ordered ZnSe$_{0.4}$Te$_{0.6}$ (Cm), neutral antisite Te on the Se sublattice ($\mathrm{Te_{Se}}$) (site 1 of 2), 30-atom cell, chemical potentials of the pure elements by SevenNet-0+D3(BJ) (machine-learned potential) => E$_{f}$ 0.5 eV